Calculations on HfCuGe (hafnium copper germanide) (space group I4/mmm) with DFT-r2SCAN yield a T_c (μ* = 0.10) of 0.00 K and a T_c (μ* = 0.16) of 0.00 K.
Calculations on intermetallic Y₄Co₃Ga₁₆ (space group P4/mmm) with DFT-r2SCAN yield a T_c (μ* = 0.10) of 0.00 K and a T_c (μ* = 0.16) of 0.00 K.
With DFT-r2SCAN, we obtain for YNiC₂ (yttrium nickel carbide) (space group Amm2) a T_c (μ* = 0.10) of 3.4 K and a T_c (μ* = 0.16) of 1.2 K.
With DFT-r2SCAN, we obtain for CrB-type ThRu a T_c (μ* = 0.10) of 0.77 K and a T_c (μ* = 0.16) of 0.17 K.
Calculations on YAlGe (yttrium aluminum germanide) (space group Cmcm) with DFT-r2SCAN yield a T_c (μ* = 0.10) of 0.00 K and a T_c (μ* = 0.16) of 0.00 K.
Calculations on tetragonal diplatinum silicide with PBEsol+SOC yield a T_c (μ* = 0.10) of 0.00 K and a T_c (μ* = 0.16) of 0.00 K.
Calculations on intermetallic LaCuIn (space group P-62m) with DFT-r2SCAN yield a T_c (μ* = 0.10) of 0.26 K and a T_c (μ* = 0.16) of 0.00 K.
Calculations on CaPd₂P₂ (calcium palladium phosphide) (space group I4/mmm) with DFT-r2SCAN yield a T_c (μ* = 0.10) of 1.4 K and a T_c (μ* = 0.16) of 0.37 K.
Calculations on L21 ScAu₂In with DFT-r2SCAN yield a T_c (μ* = 0.10) of 2.0 K and a T_c (μ* = 0.16) of 0.99 K.
With DFT-r2SCAN, we obtain for intermetallic SrAg₄In₈ (space group I4/mmm) a T_c (μ* = 0.10) of 1.3 K and a T_c (μ* = 0.16) of 0.48 K.
With DFT-r2SCAN, we obtain for intermetallic ScNi₄Cd (space group F-43m) a T_c (μ* = 0.10) of 0.00 K and a T_c (μ* = 0.16) of 0.00 K.
With DFT-r2SCAN, we obtain for CuGe (copper germanide) (space group P6₃/mmc) a T_c (μ* = 0.10) of 2.6 K and a T_c (μ* = 0.16) of 1.1 K.